Computed values

[r2SCAN on r2SCAN+rVV10 geometries] porous carbon-doped oxide (SiCOH) with a methyl-to-silicon ratio of 2:3 (Si27C18O45H54 supercell), one Xe atom, guest in the most stable position of one cell, its centre 3.34 Å from the nearest atom of the empty glass, nearest guest–host pair Xe–H at 3.38 Å (remark: not checked against measurements; the glass is a bond-switching model): solution energy (from the free gas, negative if bound) = -0.10 eV
[r2SCAN+rVV10] densified amorphous SiO2, one triplet O2 molecule, at one cell's lowest site, centred 2.79 Å from the nearest atom of the undisturbed glass, closest contact O to O 2.75 Å (remark: not checked against measurements; the glass is a bond-switching model; the search can miss sites where the gas takes an electron or reacts): solution energy (from the free gas, negative if bound) = -0.25 eV, zero-point correction to the solution energy = 0.03 eV
[r²SCAN] TaC (Fm-3m), B trapped at a vacancy of Ta, B next to 3 C, including the vacancy's formation, B taken from B2H6 with release of H2, removed Ta referred to the pure element (remark: not checked against measurements): solution energy (without zero-point energy) = 4.27 eV, solution energy (with zero-point energy) = 3.95 eV
[PBEsol on r2SCAN geometries] MoSi2 (I4/mmm), substitutional Ta on the Si site, chemical-potential range limited by precipitation of the pure elements or by vacancies forming spontaneously, without other compounds as competing phases (remark: not checked against measurements; may not be converged with the cell's size): solution energy (Mo-rich, Ta from bulk Ta) = 1.66 eV, solution energy (Si-rich, Ta from bulk Ta) = 2.56 eV
[r²SCAN] Ti3SiC2 (P63/mmc), substitutional W on the Si site (remark: not checked against measurements): solution energy (against bulk W and bulk Si) = 2.05 eV
[HSE06 on r2SCAN geometries] additional zinc atom in the amorphous ZrO2 matrix, for q = 0, averaged over cells with only the lowest-energy site of each counted (remark: not checked against measurements; a learned potential made the glass; charge or spin leaves the guest in some cells): solution energy (against a free Zn atom) = 0.50 eV
[r²SCAN] AuAl2 (Fm-3m), N trapped at a vacancy of Au, N next to 4 Al, including the vacancy's formation, N taken from N2 gas, removed Au referred to the pure element (remark: not checked against measurements): solution energy (without zero-point energy) = 1.98 eV, solution energy (with zero-point energy) = 1.98 eV
[RPBE on rescaled r2SCAN geometries] TaN (P-6m2), interstitial C, most stable site, C taken from diamond (remark: not checked against measurements): solution energy (without zero-point energy) = 5.41 eV
[DD-PBE0 on r2SCAN geometries] an extra K atom in silicon-rich hydrogenated amorphous silicon nitride (SiN:H) with 13% H, charge +1, Fermi level at mid-gap, mean over cells' lowest sites (remark: not checked against measurements; the glass is a bond-switching model): solution energy (against a free K atom) = -2.02 eV
[r²SCAN] interstitial Mo in Si-rich a-SiN:H (13 at.% H), charge state q = +1, electron chemical potential at midgap, average over the cells' most stable sites (remark: not checked against measurements; the glass is a bond-switching model): solution energy (against bulk Mo) = 2.55 eV, solution energy (against a free Mo atom) = -3.06 eV
[r²SCAN] additional ruthenium atom in the amorphous AlN matrix, charge state q = +2, electron chemical potential at midgap, average over the cells' most stable sites (remark: not checked against measurements; a learned potential made the glass): solution energy (against bulk Ru) = 4.01 eV, solution energy (against a free Ru atom) = -2.26 eV
[PBE0-D3(BJ) on r2SCAN+rVV10 geometries] hydrogen-free silicon oxycarbide glass with 9 atomic percent carbon (simulated as Si42C10O64), one Ar atom, guest in the most stable position of one cell, its centre 3.33 Å from the nearest atom of the empty glass, nearest guest–host pair Ar–O at 3.33 Å (remark: not checked against measurements; the glass is a bond-switching model): solution energy (from the free gas, negative if bound) = -0.24 eV
[DD-PBE0 on r2SCAN geometries] additional ruthenium atom in the amorphous HfSiO4 matrix, charge state q = +4, electron chemical potential at midgap, average over the cells' most stable sites (remark: not checked against measurements; a learned potential made the glass): solution energy (against a free Ru atom) = -0.17 eV
[PBEsol on r2SCAN geometries] an extra Cu atom in amorphous HfO2, charge -1, Fermi level at mid-gap, mean over cells' lowest sites (remark: not checked against measurements; a learned potential made the glass; charge or spin leaves the guest in some cells; the glass settled further in some cells): solution energy (against bulk Cu) = 3.02 eV, solution energy (against a free Cu atom) = -1.05 eV
[r2SCAN+rVV10 on r2SCAN geometries] one Rh interstitial in hydrogenated amorphous silicon carbide, a-SiC:H, at 42% H, for q = 0, averaged over cells with only the lowest-energy site of each counted (remark: not checked against measurements; the glass is a bond-switching model; charge or spin leaves the guest in some cells): solution energy (against bulk Rh) = 0.65 eV, solution energy (against a free Rh atom) = -5.14 eV
[PBEsol on r2SCAN geometries] Al3Sc (Pm-3m), W on Sc's site (remark: not checked against measurements): solution energy (against bulk W and bulk Sc) = 2.30 eV
[PBEsol on r2SCAN geometries] additional copper atom in the amorphous La2Hf2O7 matrix, charge state q = -1, electron chemical potential at midgap, average over the cells' most stable sites (remark: not checked against measurements; a learned potential made the glass): solution energy (against bulk Cu) = 2.73 eV, solution energy (against a free Cu atom) = -1.35 eV
[PBE0-D3(BJ) on r2SCAN+rVV10 geometries] organosilicate glass (SiCOH) with one methyl group to three Si (modelled as Si30C10O55H30), one He atom, at one cell's lowest site, centred 2.74 Å from the nearest atom of the undisturbed glass, closest contact He to H 2.76 Å (remark: not checked against measurements; the glass is a bond-switching model): solution energy (from the free gas, negative if bound) = -0.05 eV
[rev-vdW-DF2 on r2SCAN+rVV10 geometries] amorphous SiOCN containing 11 atomic percent hydrogen (modeled as Si40O40N18C10H14), one CO2 molecule, guest in the most stable position of one cell, its centre 2.93 Å from the nearest atom of the empty glass, nearest guest–host pair O–H at 2.40 Å (remark: not checked against measurements; the glass is a bond-switching model; for the intact gas, which may also react with the glass): solution energy (from the free gas, negative if bound) = -0.50 eV
[optB86b-vdW on r2SCAN geometries] VN (P-6m2), substitutional Al on the vanadium site, chemical-potential range limited by precipitation of the pure elements or by vacancies forming spontaneously, without other compounds as competing phases (remark: not checked against measurements; a structure wasn't relaxed in its final electronic state): solution energy (V-rich, Al from bulk Al) = 2.40 eV, solution energy (N-rich, Al from bulk Al) = -0.34 eV
[RPBE on r2SCAN geometries] Ta (Im-3m), Si on Ta's site (remark: not checked against measurements): solution energy (against bulk Si) = -0.44 eV
[r²SCAN] added Ba atom in a-SiN:H (H content 20 at.%), charge state q = +1, electron chemical potential at midgap, average over the cells' most stable sites (remark: not checked against measurements; the glass is a bond-switching model; charge or spin leaves the guest in some cells): solution energy (against bulk Ba) = -1.29 eV, solution energy (against a free Ba atom) = -3.30 eV
[RPBE on rescaled r2SCAN geometries] TiSi2 (Fddd), Br trapped at a vacancy of Si, Br next to 5 Ti and 9 Si, including the vacancy's formation, Br taken from HBr with release of H2, removed Si referred to the pure element (remark: not checked against measurements): solution energy (without zero-point energy) = 2.55 eV, solution energy (with zero-point energy from r2SCAN) = 2.56 eV
[PBEsol on r2SCAN geometries] RuAl (Pm-3m), substitutional Pt on the Ru site (remark: not checked against measurements): solution energy (against bulk Pt and bulk Ru) = -1.42 eV